Calculated properties

With r2SCAN, we obtain for Cu substituting for W in hexagonal WO3 [P6/mmm] (1 in 6) a cell parameter a of 7.344 Å, a lattice parameter c of 3.799 Å, a mean dopant–neighbour distance over the 6 closest atoms of 1.911 Å and a per-atom volume change ΔV/V0 of -1.160 %.
Calculations on thortveitite-type Cd2V2O7 with HSE06 yield a bulk modulus B0 of 92 GPa.
With r2SCAN, we obtain for the (110) surface of Ti4MoCo3 [P4/mmm] (4.3 Å film) a work function Φ of 4.26 eV.
With rev-vdW-DF2, we obtain for a tin substitutional on antimony in orthorhombic BiSbTe [Pnma, #62] (substituted fraction x = 1/8) a calculated electronic gap between occupied and empty levels of 0.000 eV.
Calculations on a neutral vacancy on the bromine sublattice (5-fold site) in tetragonal Rb2ZrBr6 [I4/m, #87] (36-atom host supercell) with HSE06 yield a calculated largest gap near EF of 3.072 eV, a net μ_spin per cell of 1 Bohr magnetons and a largest local magnetic moment (spin contribution) of 0.431 Bohr magnetons.
With PBEsol+DMFT, we obtain for a zinc substitutional on cobalt in cubic TaCo2Al [Fm-3m, #225] (substituted fraction x = 1/16) a largest persistent d-electron local moment in the paramagnet of 0.563 Bohr magnetons and a maximum instantaneous local moment of a d shell of 1.471 Bohr magnetons.
With r2SCAN, we obtain for monoclinic Ag3LaGa2O6 [C2/m, #12] a volume of 14.0 Å³/atom.
Calculations on rhombohedral Sb2S2Te [R-3m, #166] with PBEsol+D3 (remark: doubtful: it relaxed to a cell whose proportions differ from the given one's by over 8%) yield an average electron effective mass of 0.11 m₀.
Calculations on the (010) surface plane of orthorhombic InAlBP3 [Imm2, #44] (5.5 Å thin film) with LDA (remark: doubtful) yield a work function Φ of 4.96 eV.
With r2SCAN, we obtain for the (100) surface plane of orthorhombic ordered GaAs0.5Sb0.5 [Pmn2_1, #31] (4.2 Å thin film) an electron affinity χ of 3.76 eV.
With PBEsol+D3(BJ)+SOC, we obtain for tetragonal Ti2Ga5 [P4/mbm, #127] a D(E) averaged from about 0.4 eV below to about 0.4 eV above EF of 0.564 states/eV per atom.
Calculations on a neutral Pt vacancy (site 2 of 3) in a sheet of V2Pt3S3Se7 (30-atom cell) with PBEsol (remark: doubtful: it relaxed to a cell whose proportions differ from the given one's by over 8%) yield a net μ_spin per cell of 3.505 Bohr magnetons and a largest local magnetic moment (spin contribution) of 1.065 Bohr magnetons.